{"formula": "hexagonal zirconium monoxide", "xc": "r2SCAN, for its lowest face", "surface formation energy per unit area [J/m2]": 1.68, "work function Φ [eV]": 3.14}
{"formula": "SrCuSn2", "sg": "Cmcm", "xc": "r2SCAN+rVV10, for its lowest face", "surface formation energy per unit area [J/m2]": 0.77, "work function Φ [eV]": 3.73}
{"formula": "MgMo2O4", "sg": "Fd-3m", "xc": "r2SCAN+U, for its lowest face", "surface formation energy per unit area [J/m2]": 1.68, "ionization potential of the surface [eV]": 4.00}
{"formula": "Ba3Ti3O8", "sg": "C2/m", "xc": "r2SCAN, for its lowest face", "surface formation energy per unit area [J/m2]": 0.86, "work function Φ [eV]": 2.27}
{"formula": "InGa2N3", "sg": "Cmc21", "xc": "r2SCAN, for its lowest face", "surface formation energy per unit area [J/m2]": 1.68, "ionization potential of the surface [eV]": 5.61}
{"formula": "TiP", "sg": "P63/mmc", "xc": "r2SCAN, for its lowest face", "surface formation energy per unit area [J/m2]": 1.38, "work function Φ [eV]": 4.42}
{"formula": "α-dicobalt silicide", "xc": "r2SCAN, for its lowest face", "surface formation energy per unit area [J/m2]": 2.08, "work function Φ [eV]": 4.83}
{"formula": "Sr3GdAl8", "sg": "R3m", "xc": "r2SCAN+rVV10, for its lowest face", "surface formation energy per unit area [J/m2]": 0.92, "work function Φ [eV]": 2.53}
{"formula": "CaLu2O4", "sg": "Pnma", "xc": "r2SCAN, for its lowest face", "surface formation energy per unit area [J/m2]": 1.09, "ionization potential of the surface [eV]": 5.60}
{"formula": "Ta2S", "sg": "Pbcm", "xc": "r2SCAN, for its lowest face", "surface formation energy per unit area [J/m2]": 0.70, "work function Φ [eV]": 4.53}
{"formula": "SrV2O5", "sg": "Pmmn", "xc": "r2SCAN+U, for its lowest face", "surface formation energy per unit area [J/m2]": 0.85, "ionization potential of the surface [eV]": 4.36}
{"formula": "Nd4ZnTe3", "sg": "Cmmm", "xc": "r2SCAN+rVV10, for its lowest face", "surface formation energy per unit area [J/m2]": 0.68, "work function Φ [eV]": 3.20}